| Formula | Space group | Case | Functional | Remark | Result |
|---|---|---|---|---|---|
| monoclinic ordered Ga0.4Al0.6P | Cm, #8 | uniaxial [100] strain of -1.5% | PBEsol | - | median photon energy hν for optical transitions 4.558 eV; E_strain 2.153 meV per atom; uniaxial stress (tension positive) -2.199 GPa |
| orthorhombic NiW | Pmma, #51 | - | vdW-DF3-opt1 | - | electronic DOS in a window of about ±0.2 eV centered on the Fermi energy 0.750 states/eV per atom; avg. Fermi velocity vF 3.931 10⁵ m/s |
| Cd3Hg5S7Se | P3m1 | - | r2SCAN | doubtful | heat of formation -0.42 eV/atom |
| cubic Pt7Si | Fm-3m, #225 | - | PBEsol | - | lowest ω_opt(Γ) (< 0 if imaginary) -105.2 cm-1 |